Computed values

## PbSeSnTe (P4/mmm), at 3 GPa
LDA results
cell parameter a: 4.281 angstrom
c lattice constant: 6.027 angstrom
theoretical density: 8.005 g/cm3
mean nearest-neighbour distance: 3.014 angstrom
shortest Te nearest-neighbour distance: 3.014 angstrom
longest Te–neighbour distance in the first coordination sphere: 3.027 angstrom

## MoS$_8$W$_3$ (P-6m2), -1.5% (0001) biaxial strain
PBE+D3(BJ) results
cell parameter a: 3.105 angstrom
c lattice constant: 24.35 angstrom
theoretical density: 7.383 g/cm3
mean nearest-neighbour distance: 2.396 angstrom
shortest Mo nearest-neighbour distance: 2.390 angstrom
longest Mo–neighbour distance in the first coordination sphere: 2.390 angstrom

## CoHfSi (F-43m)
GGA-PBE results
total magnetic moment per atom: 0.27 μB per atom

## HfLaNO$_2$ (Pmma)
RPBE results
electron band mass: 0.59 mₑ

## CS$_8$Si$_2$Sn (P3m1)
SevenNet-l3i5 (machine-learned potential) results
minimum optical phonon frequency ω$_{min}$ at the Γ point (imaginary modes negative): -135.5 cm⁻¹

## Co4AgCu3 (I4/mmm)
EAM (force field) results
volume: 12.3 Å³/atom

## AlAsBN (P-6m2)
PET-MAD-S 1.6+D3(BJ) (machine-learned potential) results
remark: without LO-TO splitting
highest-frequency Γ mode without LO–TO splitting: 961 cm⁻¹

## BaPbHf2O6 (P4/mmm), -0.8% biaxial strain in the (001) plane
HSE06@PBE results
computed E$_g$^dir: 4.834 eV

## AlAs$_3$Ga$_3$P (R3m), +1% (0001) biaxial strain
GGA-PBEsol results
cell parameter a: 4.006 angstrom
c lattice constant: 38.70 angstrom
theoretical density: 4.555 g/cm3
mean nearest-neighbour distance: 2.425 angstrom
shortest Ga nearest-neighbour distance: 2.357 angstrom
longest Ga–neighbour distance in the first coordination sphere: 2.456 angstrom

## Al$_4$CuIr (P4/mmm)
PET-OMAD-S (machine-learned potential) results
single-crystal elastic constant C44: 50.91 GPa

## BaBiNaO$_6$Zr (P4$_2$/mmc)
GGA-PBE results
computed electronic band gap: 1.11 eV

## ZrTiO4 (P2/c), -1% biaxial strain in the (010) plane
BLYP results
electron band mass: 0.68 mₑ

## Na2OsO4 (P-62m)
GLLB-SC results
remark: doubtful
hole effective mass (harmonic mean over directions): 1.598 mₑ

## In$_4$NP$_2$Sb (P-4m2), +6.75% shear, axes [001] and [100]
GGA-PBE results
remark: doubtful
D(E) averaged from about 0.2 eV below to about 0.2 eV above E$_F$: 0.110 states/eV per atom

## Ge$_3$Ta$_5$ (I4/mcm), +1% (001) biaxial strain
GGA-PBEsol results
D(E) averaged from about 0.4 eV below to about 0.4 eV above E$_F$: 0.387 states/eV per atom

## KAlSTe (Pmm2), at 4.5 GPa
PET-OMat-S (machine-learned potential) results
volume: 29.1 Å³/atom